When MgSiPAs in Cc, #9 is calculated with LDA, the electron band mass is 0.35 m_e.